{"formula": "bare Cu(111)", "case": "surface Cu atom (bonded to 9 Cu, and to Cu of the adsorbate; level with the adsorbate-free surface's top heavy atom; one of 3 alike) beside the adsorbed product of the step Cu(acac)2 → Cu(acac)* + acac*, coverage 1.14 per nm²", "xc": "r2SCAN+rVV10", "remark": "the product may have lower forms", "shortest Cu–Cu bond [Å]": 2.47, "longest Cu–Cu bond length [Å]": 2.54, "Cu–Cu bond length to the adsorbate [Å]": 2.47}